Computed values

When N on Si's site with added H near the interface of SiO2 on Si0.75Ge0.25(001) strained to Si (3.8 Å into the Si0.75Ge0.25 from interface 1) is calculated with HSE06 hybrid DFT (remark: one site in one model; shallow levels aren't counted; the passivant doesn't stay bonded at the defect), the thermodynamically stable charge state for all Fermi levels in the Si0.75Ge0.25 gap is 0.00 e.